Compound; Symmetry; Theory; E(lowest non-FM order) − E(FM) [meV per magnetic atom]
Ni16Si7PoO32; P-43m; r²SCAN+U; -3